Computed values

amorphous In-Ga oxide (In:Ga = 1:5), Ga atom (bonded to 4 O; to 5 O without the defect; 3.81 Å from the defect) at an O vacancy (charge +2; the missing O was bonded to 3 Ga; nearest metals Ga at 1.9 Å, Ga at 2.2 Å, Ga at 2.8 Å, Ga at 3.0 Å and Ga at 3.3 Å) by r2SCAN (remark: such values missed their lab check; a learned potential made the glass; includes a lasting rearrangement of the glass) => C_Q(⁷¹Ga) -27.2 MHz, electric-field-gradient (EFG) asymmetry η 0.40
Ga-Zn-O in the amorphous phase (Ga:Zn at. ratio 5:1), Ga atom (bonded to 4 O; to 5 O without the defect; 1.69 Å from the defect) at an O vacancy with one H 4.0 Å away (charge +1; as H on metal; the missing O was bonded to 3 Ga; the metals nearest to the vacant site are Ga at 1.7 Å, Ga at 2.1 Å, Ga at 2.4 Å, Ga at 3.0 Å and Ga at 3.4 Å) by LAK on r²SCAN geometries (remark: such values missed their lab check; a learned potential made the glass; includes a lasting rearrangement of the glass) => C_Q(⁷¹Ga) 17.2 MHz
Ga-Zn-O in the amorphous phase (Ga:Zn at. ratio 2:1), Ga atom (bonded to 4 O; 3.69 Å from the defect) at an O vacancy holding one H (charge +1; as H on metal; the missing O was bonded to 2 Ga and 1 Zn; nearest metals Ga at 1.7 Å, Zn at 3.0 Å, Ga at 3.0 Å, Ga at 3.2 Å and Ga at 3.5 Å) by LAK on r²SCAN geometries (remark: such values missed their lab check; a learned potential made the glass; includes a lasting rearrangement of the glass) => C_Q(⁷¹Ga) -15.0 MHz
non-crystalline In–Ga–Zn oxide with [In]:[Ga]:[Zn] = 1:4:1, Ga atom (bonded to 6 O; 4.00 Å from the defect) at an O vacancy (charge +2; the missing O was bonded to 3 Ga; nearest metals Ga at 2.4 Å, Ga at 2.7 Å, Ga at 2.9 Å, Ga at 3.3 Å and Ga at 3.5 Å) by r2SCAN (remark: such values missed their lab check; a learned potential made the glass) => C_Q(⁷¹Ga) -21.8 MHz, electric-field-gradient (EFG) asymmetry η 0.16
amorphous In-Ga oxide (In:Ga = 1:2), Ga atom (neighbours O at 1.79, 1.82 and 1.84 Å; H at 1.63 Å; nearest metal In at 3.06 Å; 1.63 Å from the defect) at interstitial H (charge -1; as H on metal; nearest metals Ga at 1.6 Å, In at 1.9 Å, Ga at 2.9 Å, Ga at 3.3 Å and In at 3.6 Å) by HSE06 on r²SCAN geometries (remark: such values missed their lab check; a learned potential made the glass; usually not the lowest form at this charge) => C_Q(⁷¹Ga) 16.6 MHz, electric-field-gradient (EFG) asymmetry η 0.26